Simulation summary

## (101) face of α-cristobalite (SiO<sub>2</sub>) bearing 4.9 chlorine atoms per square nanometer, aniline adsorbed, 1.63 nm² cell
HSE06-D3(BJ)//r2SCAN+rVV10 results
remark: not checked against measurements
adsorption energy of the intact molecule, negative when bound: -0.48 eV